Task: estimate the r²SCAN result for ScZr2TcGe2 [Immm].
Answer: ρ_calc 7.17 g cm⁻³, cohesive energy Ec 5.71 eV per atom and density of states at the Fermi level 0.488 per eV per atom

Task: estimate the r²SCAN result for CaY2O4 [Fd-3m].
Answer: ρ_calc 4.23 g cm⁻³ and cohesive energy Ec 6.73 eV per atom

Task: estimate the optB86b-vdW result for NH4Cl3 [P-42m].
Answer: ρ_calc 1.58 g cm⁻³ and ΔE vs. competing phases 39 meV per atom

Task: estimate the r²SCAN result for BaCrH₃ [No. 221].
Answer: ρ_calc 4.68 g cm⁻³, ΔE vs. competing phases 149 meV per atom, cohesive energy Ec 2.81 eV per atom and density of states at the Fermi level 0.19 per eV per atom